Calculated properties

## Mg$_{3}$NbPd$_{4}$ (P4/mmm)
r²SCAN results
width of the hyperbolic region: 0.00 eV
average interband ε₂ between 800 and 2500 nm: 43

## Ca2Mg3Ni2 (C2/m)
r²SCAN results
width of the hyperbolic region: 0.00 eV
average interband ε₂ between 800 and 2500 nm: 34